Ga2SbS4 [I4/m, tetragonal], (001) plane strained biaxially by +2.4%, remaining dimensions unchanged by hybrid DFT (HSE06) (remark: doubtful: a missing or small moment may come from starting with too little spin, or none) -> calculated band gap 0.00 eV
Mg2Zn2S3Te [P3m1, trigonal] by DFT (r2SCAN) -> volume 23.4 Å³ per atom
Li2AcAlTe3S [Cm, monoclinic] by DFT (r2SCAN) -> electron effective mass 0.50 electron masses
Hg3In3As2PSe3 [Cm, monoclinic] by DFT (LDA) -> energy of mixing from HgInAsSe and HgInPSe in the R3m structure -0.332 meV/atom
Ga5PAsSb3 [R3m, rhombohedral], (10-10) plane strained biaxially by +1.6%, remaining dimensions unchanged by DFT-PBEsol (remark: without LO-TO splitting) -> highest zone-center phonon 324 cm⁻¹
Ag10InSn [C2/m, monoclinic], biaxially strained by -1.5% in the (001) plane by hybrid DFT (HSE06) -> volume 18.4 Å³ per atom
MgSnBr6 [R-3, rhombohedral], biaxially strained by +1.5% in the (0001) plane by DFT (LDA) -> volume 27.0 Å³ per atom
InMnGaF6 [P312] by PET-OMat-S (machine-learned potential) (remark: without LO-TO splitting) -> highest zone-center phonon 469 cm⁻¹
HfCuNi3Zn [R3m, rhombohedral] by PET-OMat-S (machine-learned potential) -> elastic constant C44 61.53 GPa, Poisson's ratio (Hill average) 0.306, longitudinal speed of sound in a polycrystal 4.933 km/s, transverse speed of sound in a polycrystal 2.610 km/s, elastic Debye temperature 369.5 K
CaAgGaAl2 [I4mm] by PET-OMat-S (machine-learned potential) (remark: without LO-TO splitting) -> highest zone-center phonon 266 cm⁻¹
MnReRh4Al6 [I4/mmm, tetragonal] by DFT (LDA) (remark: doubtful: it includes the strain energy of another functional's geometry) -> energy of mixing from MnRh2Al3 and ReRh2Al3 in the P4/mmm structure -15.74 meV/atom
B3N2P [Imm2, orthorhombic] by GW (G₀W₀@HSE06) -> calculated smallest direct gap 1.950 eV